First-principles data

C$_{8}$H$_{8}$OSe$_{2}$ in P-1 was studied in rVV10 (remark: without LO-TO splitting), where its highest zone-center phonon frequency equals 3052 cm⁻¹.
Sc$_{2}$BaTe$_{4}$O$_{12}$ in P-1 (ε = -3.6% along [100], all other strain components zero) was studied in PBEsol, where its onset of strong absorption (10 per μm) equals 3.644 eV, its reflectance at 589 nm equals 15.27 %, its refractive index at 589 nm equals 2.283, its extinction coefficient at 589 nm equals 0.000, its refractive index at 193 nm equals 2.023 and its extinction coefficient at 193 nm equals 1.375.
As$_{2}$CsMg$_{3}$PZn in Pmm2, no. 25 was studied in GAM, where its lowest optical phonon at the zone centre (negative if imaginary) equals -40.85 cm⁻¹, its onset of strong absorption (10 per μm) equals 2.222 eV, its reflectance at 589 nm equals 32.41 %, its refractive index at 589 nm equals 3.604, its extinction coefficient at 589 nm equals 0.364 and its refractive index at 193 nm equals 1.026.
Within SG4, Pb$_{2}$SnHg$_{3}$As$_{3}$Sb$_{3}$ in Cm is found to have a density of states within about 0.4 eV of the Fermi level of 0.182 states/eV per atom.
Ti3Mo2C2N3 in R3m (at 16 GPa) was studied in LDA, where its density of states within about 0.2 eV of the Fermi level equals 0.410 states/eV per atom.
Within PBEsol, Pd$_{2}$ScCaAs$_{2}$ in P-3m1 is found to have a density of states within about 0.2 eV of the Fermi level of 0.347 states/eV per atom.
Within r²SCAN+D3(BJ), C$_{22}$F$_{14}$ in P2$_{1}$/c (ε$_{biax}$ = -3% in the (010) plane, all other strains zero) is found to have a hole mass (harmonic mean over directions) of 1.702 m_e.
BiGa$_{2}$Ag$_{3}$Se$_{6}$ in C2/m was studied in HSE06 (remark: doubtful), where its calculated smallest direct gap equals 0.877 eV.